DFT results

Q: What does r²SCAN+rVV10 give for BSeF (R3m)?
A: The bandgap pressure coefficient α$_{P}$ is 6.4 meV/GPa, the theoretical bandgap volume deformation potential α$_{V}$ is -0.15 eV, the theoretical dE_g^dir/d ln V is -1.66 eV and the bulk modulus is 23.7 GPa.